Computed values

Ba2Pt4InAs3 (space group P-4m2) was studied in DFT (r2SCAN), where its Fermi-level DOS projected onto Ba 5d orbitals (per eV per Ba atom) equals 0.51, its Fermi-level DOS projected onto Pt 5d orbitals (per eV per Pt atom) equals 0.47, its Fermi-level DOS projected onto In 5s orbitals (per eV per In atom) equals 0.089, its Fermi-level DOS projected onto In 5p orbitals (per eV per In atom) equals 0.57, its Fermi-level DOS projected onto As 4s orbitals (per eV per As atom) equals 0.057 and its Fermi-level DOS projected onto As 4p orbitals (per eV per As atom) equals 0.54.

Heusler Co2SiTi was studied in DFT (r2SCAN), where its Fermi-level DOS projected onto Co 3d orbitals (per eV per Co atom) equals 0.15, its Fermi-level DOS projected onto Ti 3d orbitals (per eV per Ti atom) equals 0.34 and its Fermi-level DOS projected onto Si 3p orbitals (per eV per Si atom) equals 0.092.